DFT results

Q: What does ωB97M-V/SMD//B3LYP-D4 with no outer waters give for [VO(C5H7O2)(H2O)3]+ in aqueous media (distorted octahedral, doublet, ligand bound by 2 carbonyl O; ligand, in any protonation state: acetylacetonate)?
A: The IAO charge on V is 1.42 e, the intrinsic atomic orbital charge on the acetylacetonate ligand is -0.36 e, the IAO charge q(O) of the oxo group is -0.52 e, the mean IAO charge of the aqua ligands is 0.16 e, the IAO charge on the most positive H is 0.446 e and the spin population ρ_s(V) is 1.13.

Q: What does r2SCAN give for an interstitial palladium atom (Pd_{i}) in TaSi2 (P6_222, hexagonal)?
A: The QTAIM atomic charge q(Pd) is -2.33 e, the local magnetic moment on Pd is 0 μ_B, the Ω_rel is 24.5 Å³, the closest Pd-Si contact is 2.20 angstrom and the closest Pd-Ta contact is 2.72 angstrom.